Simulation summary

Task: estimate the HSEsol result for Mg_Al in theta-alumina (ground-state configuration in each charge state) (remark: the supercell may bias an open shell's anisotropy; not checked against measurements).
Answer: dE_f/dε for biaxial strain in the (001) plane, tension positive, q = 0 -118 meV/% and strain derivative of the defect formation energy under uniaxial tension along [100], charge state 0 -24 meV/%

Q: What does DFT-r2SCAN give for Ru_Hf in monoclinic hafnium oxide (ground-state configuration in each charge state) (remark: the supercell may bias an open shell's anisotropy; not checked against measurements)?
A: The gradient of formation energy against tensile biaxial strain, (001) plane, charge -1, p-type limit (E_F at VBM) is 16 meV/% and the ∂E_form/∂ε for [100] uniaxial loading with free lateral relaxation, tensile strain positive, charge -1, Fermi energy at the VBM is -52 meV/%.

Q: What does DFT-r2SCAN give for Sc_Si in β-silicon nitride [P6_3/m] (ground-state configuration in each charge state) (remark: the supercell may bias an open shell's anisotropy; not checked against measurements)?
A: The dE_f/dε for biaxial strain in the (001) plane, tension positive, q = 0 is -305 meV/%, the rate of change of the formation energy with uniaxial-stress tensile strain along [100], q = 0, lowest value over orientations is -148 meV/% and the highest slope of formation energy vs. tensile strain among defect orientations, uniaxial stress along [100], charge 0 is -45 meV/%.

Q: What does DFT-HSE06 give for V_In in monoclinic IGZO (InGaZnO4) [P2/m] (no cation disorder, lowest-energy defect geometry at each charge) (remark: the supercell may bias an open shell's anisotropy; not checked against measurements)?
A: The gradient of formation energy against tensile biaxial strain, (001) plane, charge -2, p-type limit (E_F at VBM) is -47 meV/% and the ∂E_form/∂ε for [100] uniaxial loading with free lateral relaxation, tensile strain positive, charge -2, Fermi energy at the VBM is 6 meV/%.